Computed values

[PBE0-D3(BJ)] gas-phase reaction Cu(dmap)2 + NH3 → Cu(NH2)(dmap) + Hdmap, dmap: 1-dimethylamino-2-propoxo: magnitude of the transition state's imaginary frequency = 338 cm-1, N-H distance in the transition state (breaking bond) = 1.165 Å, Cu-O distance in the transition state (breaking bond) = 2.549 Å, O-H distance in the transition state (forming bond) = 1.357 Å, Cu-N distance in the transition state (forming bond) = 2.002 Å
[DD-PBE0 on HSE06 geometries] Si2N2O (space group Cmc21), F on O's site next to a vacancy of N, charge +1, spin 1/2, about C1 symmetry, nucleus: O with 2 Si at 1.61 to 1.63 Å, 1.61 Å from the atom with the most spin (remark: this charge is never the stable one): isotropic ¹⁷O hyperfine coupling a = -22.2 MHz, axial ¹⁷O hyperfine coupling b (A∥ = a + 2b) = -6.31 MHz, quadrupole coupling eQVzz/h of ¹⁷O = -5.30 MHz, net spin on the atom (in its Voronoi cell) = 0.037 electrons
[DFT-r2SCAN] HfSiO4 (space group I41/amd), H migration by the interstitial mechanism, path: the lowest for long-range travel, charge -1 (remark: not checked against measurements): migration barrier = 0.44 eV, migration volume (positive if pressure raises the barrier) = -0.8 Å³, slope of the migration barrier with tensile biaxial strain in the (001) plane = -8 meV/%, slope of the migration barrier with tensile strain under uniaxial stress along [100] = -4 meV/%
[transition-state theory on HSE06-D3(BJ)//r2SCAN+rVV10] a-HfO2 with an OH site density of 6.7 sites/nm², reaction [C2H5O]* + Hf(OtBu)4 → OtBu* + [C2H5O]Hf(OtBu)3 (Hf(OtBu)4 = tetrakis(tert-butoxo)hafnium) at a full inhibitor layer of ethanol (bound by EtOH + OH* → C2H5O* + H2O; 5.9 per nm²), 1.19 nm² periodic slab, gas held at 10 Pa (remark: not checked against measurements; from a constrained structure, not a true saddle; one patch of a glass that a learned potential made; the constraint may raise the top; with estimated vibrations): log10 of the reaction probability per collision (250 °C) = -32.5